{"formula": "MnCr3Al2B4", "sg": "Cm", "xc": "PBEsol", "average nearest-neighbor distance around Mn (CN = 6) [Å]": 2.147, "average nearest-neighbor distance around Cr (CN = 6) [Å]": 2.148}
{"formula": "Zr2MnB4", "sg": "Immm", "xc": "r2SCAN", "average nearest-neighbor distance around Mn (CN = 6) [Å]": 2.462}